Ru3Si(0 0 1) in P4/mmm; r²SCAN; surface energy 2.52 J/m2